Computed values

When a surface Ni atom (bonded to 6 Al and 4 Ni, and to Ti of the adsorbate; 0.2 Å below the adsorbate-free surface's top heavy atom) beside intact adsorbed TiCl4 on clean NiAl(110) (adsorbed at an areal density of 1.08/nm²) is calculated with r²SCAN on r²SCAN+rVV10 geometries, the ground-state Bader charge of Ni is -2.08 e and the Bader charge on Ni in the core-hole state, including the charge of the hole is -1.42 e.
When a surface Ni atom (bonded to 5 Si, and to Si of the adsorbate; 1.4 Å below the adsorbate-free surface's top heavy atom) beside reacted SiH2 (split into SiH (on Ni and Si) and H (on Ni)) on NiSi(010) (clean surface, Pnma indexing, b = shortest axis) (adsorbed at an areal density of 0.89/nm²) is calculated with r²SCAN on r²SCAN+rVV10 geometries (remark: the thin slab distorts; the surface is metastable, as it has a lower form; other products may be lower), the ground-state Bader charge of Ni is -0.50 e and the Bader charge on Ni in the core-hole state, including the charge of the hole is -0.11 e.